Calculated properties

HfTiGe [P4/nmm] was studied in DFT (LDA), where its theoretical band gap equals 0.0 eV.